First-principles data

At the transition-state theory on rev-vdW-DF2//r2SCAN+rVV10 level, the reaction O-AlMe2* + Me2NNH2 → O-AlMe(NHNMe2)* + CH4 (co-reactant's ligand exchange; following O-H* + AlMe3 → O-AlMe2* + CH4; the grafted Al is bonded to one O and one OH of the surface) on (101) surface of α-cristobalite SiO2 with 4.9 Q³ silanols per nm² (1.63 nm² cell) (remark: r2SCAN+rVV10 missed its lab check on barriers) shows a common logarithm of the rate coefficient in s⁻¹ for reaction from the adsorbed state at T = 100 °C of 3.6, a common logarithm of the rate coefficient in s⁻¹ for reaction from the adsorbed state at T = 200 °C of 5.3, a common logarithm of the rate coefficient in s⁻¹ for reaction from the adsorbed state at T = 300 °C of 6.4 and a common logarithm of the rate coefficient in s⁻¹ for reaction from the adsorbed state at T = 400 °C of 7.2.